Formula; Space group; System; Method; Remark; Surface energy [J/m²]
CoFe₂Mn (110); P4mm, tetragonal; 3.9 Å film; MEAM (force field); -; 1.93
iron arsenic sulfide (001); P2₁/c, monoclinic; 10.5 Å film; rVV10; doubtful: it includes the strain energy of another functional's geometry; 1.33
LiInO2; I41/amd; (100) surface, 4.3 Å film; DFT-r2SCAN; -; 0.89
RuCo₃ (0001); P6₃/mmc, hexagonal; 8.0 Å film; SevenNet-0 (machine-learned potential); -; 1.88